Simulation summary

| crystal | case | theory | remark | shortest Si–Cl bond length [angstrom] | length of the longest silicon–chlorine bond [angstrom] | silicon–phosphorus bond distance to the surface [angstrom] | height relative to the topmost heavy atom of the surface before adsorption [angstrom] |
|---|---|---|---|---|---|---|---|
| bare InP(110) | Si atom (in Cl3Si; bonded to 3 Cl, and to P of the surface) of reacted SiCl4 (split into Cl3Si (on P) and Cl (on In)), coverage 0.68 per nm² | r2SCAN+rVV10 | other products may be lower | 2.02 | 2.07 | 2.20 | 1.4 |